Computed values

DFT (PBE) predicts that ScIn2GaO6 in P-6m2 has a formation energy of -2.08 eV per atom.
SevenNet-0 (machine-learned potential) gives monoclinic Li₂IrO₃ in C2/m, monoclinic a formation energy of -1.11 eV per atom.
DFT (PBE) predicts that tetragonal Sr₂TiZrO₆ in P4/mmm, tetragonal has a formation energy of -3.19 eV per atom.
LAK predicts that orthorhombic HfV₂Si₆ in C222, orthorhombic (remark: doubtful: it includes the strain energy of another functional's geometry) has a formation energy of -0.31 eV per atom.
DFT-LDA gives monoclinic W₃GeSi₅ in Cm, monoclinic a formation energy of -0.35 eV per atom.
PET-OMat-S (machine-learned potential) gives orthorhombic Ru₂B₃C in Pmn2₁, orthorhombic a formation energy of 0.03 eV per atom.
DFT (PBEsol) predicts that rhombohedral LiMg₂Cd₃O₈ in R3m, rhombohedral has a formation energy of -1.13 eV per atom.
DFT (PBE) gives TlNaPb2I6 in P4/mmm (remark: doubtful: it includes the strain energy of another functional's geometry) a formation energy of -0.75 eV per atom.
r2SCAN meta-GGA predicts that In2GaAs3 in Imm2 (remark: doubtful: it includes the strain energy of another functional's geometry) has a formation energy of -0.40 eV per atom.
PBE+SOC predicts that orthorhombic Ag₃Cu₃Sn₂ in Pmm2, orthorhombic (remark: doubtful: it includes the strain energy of another functional's geometry) has a formation energy of 0.13 eV per atom.
LAK gives Pb2SnTiO6 in Imm2 a formation energy of -2.21 eV per atom.
revPBE+D3 predicts that trigonal ZnSnS₃ in P3m1, trigonal (relaxed from the Cm phase) (remark: doubtful: it includes the strain energy of another functional's geometry) has a formation energy of -0.56 eV per atom.